First-principles data

According to DFT (r2SCAN), the point defect Mo<sub>i</sub> in ferroelectric LiNbO<sub>3</sub> (remark: the guest may have taken a host atom's site) has a d<sub>min</sub>(Mo–O), q = +6 of 1.82 Å, a d<sub>min</sub>(Mo–O), q = +5 of 1.81 Å, a d<sub>min</sub>(Mo–O), q = +4 of 1.93 Å and a d<sub>min</sub>(Mo–O), q = +3 of 2.06 Å.